Formula, Case, Theory, Remark, Result
"OH-covered bixbyite Y2O3(111), bridging OH site density 3.1 per nm²", "reaction OH* + MeSO3H → O3SMe* + H2O (surface group's replacement), in-plane supercell area 1.94 nm²", HSE06-D3(BJ)//r²SCAN+rVV10, not checked against measurements, "reaction energy at the most stable site found, from separated reactants to separated products -2.16 eV"
the reaction CH2CCH* → CHCCH* + H* on Mo(321), -, r²SCAN+rVV10//rev-vdW-DF2, not checked against measurements, energy of reaction with all species adsorbed separately -0.52 eV
scission of surface-bound CHCCHCC into surface-bound CHCC and CHC on the Al/Co termination of CoAl(110), -, r²SCAN+rVV10//rev-vdW-DF2, not checked against measurements; the slab's lower magnetic state isn't used, energy of reaction with all species adsorbed separately 0.85 eV
clean Ir(111), "reaction B2H6 → H* + B2H5* (dissociative adsorption), in-plane supercell area 1.02 nm²", r²SCAN+rVV10, not checked against measurements; other bonds change too, E(product) − E(separated reactants) -3.24 eV
clean W(110), "reaction Al(iBu)3 → C12H26Al* + H* (by C-H scission; Al(iBu)3 = triisobutylaluminium), in-plane cell area 1.48 nm²", optB88-vdW//r²SCAN+rVV10, not checked against measurements, "energy change from isolated reactants to adsorbed products, surface annealed -3.40 eV"
"amorphous Si3N4 with 4.3 NH2 and 4.3 NH per nm², carrying the product of Mo(C6H6)2 → Mo(C6H6)* + C6H6", "reaction Mo(C6H6)* + H2 → Mo(H2)* + C6H6 (with the co-reactant's H-H bond parted), in-plane cell area 1.16 nm²", HSE06-D3(BJ)//r²SCAN+rVV10, not checked against measurements; its edge-sharing tetrahedra may be unusually reactive; one patch of a glass that a learned potential made; the precursor's own reaction is doubtful; the slab has a lower form, energy of the separated products relative to the separated reactants 2.43 eV
cyclo[C(C(CH3)2)CHCHC(CH3)CHCH](ads) + O(ads) → cyclo[C(C(CH2)(CH3))CHCHC(CH3)CHCH](ads) + OH(ads) on Ru(0001), -, rev-vdW-DF2, not checked against measurements, energy of reaction with all species adsorbed separately 0.24 eV
"SiH2I2_ad → SiHI2_ad + H_ad on IrSi (011) (Si-terminated, axes b < a < c)", -, r²SCAN+rVV10//rev-vdW-DF2, not checked against measurements, energy of reaction with all species adsorbed separately -2.06 eV
the reaction Mo(NH3)Cl* → Mo(NH2)Cl* + H* on Mo/N-terminated β-Mo2N(001), -, optB88-vdW//rev-vdW-DF2, this method puts whole depositions too far uphill; the program warned about an electronic state, energy of reaction with all species adsorbed separately -1.05 eV
the reaction Ta(CH3O)2* + H* → Ta(CH3O)* + CH3OH* on Si-terminated TaSi2(10-12), -, r²SCAN+rVV10//rev-vdW-DF2, this method puts whole depositions too far uphill, energy of reaction with all species adsorbed separately 1.07 eV
a-Al2O3 (7.2 OH/nm²), "reaction C4H10O3P* + H2O → BuPO3H2 + OH* at a full inhibitor layer of butylphosphonic acid (bound by BuPO3H2 + OH* → PC4H10O3* + H2O; 5.4 per nm²), in-plane cell area 1.11 nm²", optB88-vdW//r²SCAN+rVV10, r2SCAN+rVV10 missed its lab check on layers' densities and losses; one patch of a glass that a learned potential made; other bonds change too; the reference surface relaxed to a lower form; the slab has a lower form, energy of the separated products relative to the separated reactants 1.48 eV
"hydroxylated HfO2 (monoclinic) (-111), 2.3 terminal + 2.3 bridging OH/nm^2", "reaction O-Hf(NEtMe)3* → O-HfH(NEtMe)2* + MeN=CHMe (β-hydride elimination; following O-H* + Hf(NEtMe)4 → O-Hf(NEtMe)3* + HNEtMe; the grafted Hf is bonded to two O of the surface), in-plane supercell area 1.31 nm²", ωB97M-V//r²SCAN+rVV10, not checked against measurements, "reaction energy to the separated products 2.17 eV; reaction energy to separated products at the most favorable site found 2.02 eV; ΔE_rxn (adsorbed products, before desorption) 1.68 eV; desorption energy E_des (gaseous product) 0.49 eV"